Calculated properties

r²SCAN on HSE06 geometries gives an Al–C defect pair (AlZr–CO) in monoclinic zirconium dioxide (charge 0, spin 1/2, on the O site with 3 Zr at a mean 2.09 Å, about C1 symmetry, nucleus: O with 1 C at 1.45 Å and 3 Zr at 2.15 to 2.29 Å, 1.45 Å from the atom with the most spin) (remark: this charge is never the stable one) a ¹⁷O quadrupole coupling constant of -6.34 MHz and a spin density integrated over the atom's Voronoi cell of 0.085 electrons. PBEsol on HSE06 geometries gives a La–Cu defect pair (La_{Hf}–Cu_{i}) in baddeleyite-type hafnia (charge +1, spin 1/2, about C1 symmetry, nucleus: O with 1 Cu at 1.91 Å, 2 Hf at 2.14 to 2.15 Å and 1 La at 2.42 Å, 1.91 Å from the atom with the most spin) (remark: the sign means little, as η is near 1) a ¹⁷O quadrupole coupling constant of 4.27 MHz.